Y4CTe2S (P2/m) by DFT (r2SCAN) => Y 4d partial density of states at the Fermi level per eV per Y atom 0.55, C 2p partial density of states at the Fermi level per eV per C atom 0.079, Te 5s partial density of states at the Fermi level per eV per Te atom 0.004, Te 5p partial density of states at the Fermi level per eV per Te atom 0.085, S 3p partial density of states at the Fermi level per eV per S atom 0.040
Ba2Pt3AgSb4 (No. 115) by r²SCAN+rVV10 => calculated density 9.87 g cm⁻³
Ra2YAg5S6 (No. 12) by DFT (r2SCAN) => Ag 4d electron count per atom (filled states) 9.8, band center ε_4d − E_VBM of occupied Ag states -3.61 eV, Y 4d electron count per atom (filled states) 1.8, S 3p electron count per atom (filled states) 5.1, band center ε_3p − E_VBM of occupied S states -2.61 eV
KMgBi (P4/nmm) by r²SCAN+rVV10 => Bader volume averaged over K sites 24.6 Å3, Bader volume averaged over Mg sites 8.5 Å3, Bader volume averaged over Bi sites 66.0 Å3